Simulation summary

AgHF₂(112̄0) surface (#166), 3.7 Å film; DFT (PBE); ionization energy: 6.4 eV
PtPd₃Ge₂Si₂ (#8); DFT (PBEsol); density of states N(E) averaged over approximately E_F ± 0.4 eV: 0.262 states/eV per atom
ordered GaTe₀.₅Se₀.₅ (#160), 2D form, 2 layers; PBE+D3(BJ); m_e*: 0.14 m_e
AlPt₂Co₃ (#10); DFT (PBEsol); density of states N(E) averaged over approximately E_F ± 0.4 eV: 1.215 states/eV per atom; spin polarization around the Fermi energy: -62.65 %; max. atomic spin moment m_s: 1.642 μB
wulfenite (MoPbO₄) (#88), (001)-oriented surface, 15.4 Å film; rev-vdW-DF2; ionization energy: 7.5 eV
Ba₂Si(111) surface (#225), 18.5 Å film; hybrid DFT (HSE06) (remark: doubtful: the step to a band edge, which was taken from another method's bands, may not hold here); calculated minimum direct band gap: 0.603 eV
Pd₂Rh(0001) surface (#164), 20.2 Å film; DFT (r2SCAN); calculated band-gap energy: 0.0 eV
SnPtS4 (C2/m), sheet, 1 layer; DFT (LDA); ionization energy: 6.3 eV
Co₄MoNb (#216), Nb-site Ta (Ta_Nb), 1 in 4; WC; density of states N(E) averaged over approximately E_F ± 0.4 eV: 1.640 states/eV per atom
Mo₂WNbS₈ (#25), Mo-site Sb (Sb_Mo) (site 1 of 2), 1 in 4; GFN1-xTB (tight binding) (remark: doubtful: it relaxed to a cell whose proportions differ from the given one's by over 8%); density of states N(E) averaged over approximately E_F ± 0.4 eV: 0.297 states/eV per atom
RuTiBa₂O₆ (#123); vdW-DF-cx; formation enthalpy: -2.8 eV atom⁻¹
karrooite (MgTi2O5) (Cmcm), (001) surface, 10.0 Å film; DFT (PBEsol); conduction band minimum below the vacuum level: 3.9 eV